Crystal & System & Functional & Remark & Stable charge state at E$_{F}$ = VBM of β-Ga$_{2}$O$_{3}$ [e] & Stable defect charge with Fermi energy at the conduction band bottom of β-Ga$_{2}$O$_{3}$ [e] \\
\hline
interstitial O near the amorphous Al$_{2}$O$_{3}$/β-Ga$_{2}$O$_{3}$(-201) interface & 4.2 Å into the β-Ga2O3 from interface 1, bonded to 2 O at charge +2, bonded to 3 Ga at charge -2 & r2SCAN & one site in one model; shallow levels aren't counted; its depth differs with its charge & 1 & -2 \\